At the r²SCAN level, MgP2 (space group I4122) shows a formation energy per atom of -0.47 eV atom⁻¹. At the MS-PBEl level, PdNiCaGeSi (space group Pma2) (2/2 SL) (remark: doubtful: it includes the strain energy of another functional's geometry) shows a formation energy per atom of -0.63 eV atom⁻¹. According to SevenNet-0 (machine-learned potential), PtIrW2 (space group Pmm2) (3/3 SL) has a formation energy per atom of -0.38 eV atom⁻¹. At the r²SCAN level, ordered Ta0.5Nb0.5Au4Ag (space group P4/mmm) (1/1 SL) shows a formation energy per atom of -0.09 eV atom⁻¹. According to GGA-PBEsol, ordered Cr3Sn0.5Ge0.5 (space group P-3m1) (2/2 SL) has a formation energy per atom of 0.17 eV atom⁻¹. At the optPBE-vdW level, Pb5SnS6 (space group P4/mmm) shows a formation energy per atom of -0.68 eV atom⁻¹. At the BEEF-vdW level, IrAlTa3Zr3 (space group R32) (2/2 SL) shows a formation energy per atom of -0.27 eV atom⁻¹. According to SevenNet-0 (machine-learned potential), IrRu2Zr3 (space group P4/mmm) has a formation energy per atom of -0.68 eV atom⁻¹.